DFT results

| Formula | Symmetry | Case | Method | Computed Eg^dir [eV] | experiment |
|---|---|---|---|---|---|
| Na₂Ga₂O₂SSe | Pm, no. 6 | +2% biaxial strain in the (001) plane | DFT (PBEsol) | 2.354 | - |
| K3InNb2O8 | P-3m1 | - | B3LYP+SOC | 6.203 | - |
| Tl₂HfBr₂I₄ | C2/m, no. 12 | - | GLLB-SC | 3.519 | - |
| RbNaTeCl₆ | P312, no. 149 | on the lattice of RbNaTeBr6 | DD-RSH-CAM | 5.700 | - |
| Cs₂NaAlCl₆ | Fm3̄m, no. 225 | - | HSE06 hybrid DFT | 5.535 | - |
| cubic zinc selenide | - | -3% uniaxial strain along [001] | evGW0@PBEsol | 2.454 | unstrained ZnSe (F-43m): band gap = 2.69 eV |
| ordered Mg₀.₆Zn₀.₄Te | I4̄m2, no. 119 | - | HSE06 hybrid DFT | 2.632 | - |
| K₂SrSnS₄ | I4̄2m, no. 121 | -1.5% biaxial strain in the (001) plane | DFT (PBEsol) | 2.387 | - |